{"formula": "La2Al3Ga", "sg": "Pmm2", "xc": "r2SCAN", "λep": 0.489, "mean free path le of conduction electrons at 300 K [nm]": 4.898}
{"formula": "CaNiPd", "sg": "Imma, #74", "xc": "r2SCAN", "λep": 0.209, "mean free path le of conduction electrons at 300 K [nm]": 7.036}